Compound  Symmetry  System  Theory  Electron affinity (EA) [eV]
ordered Mg$_{0.25}$Zn$_{0.75}$S$_{0.75}$Se$_{0.25}$ (11-20)  R3m  5.9 Å thin film  PBE  3.47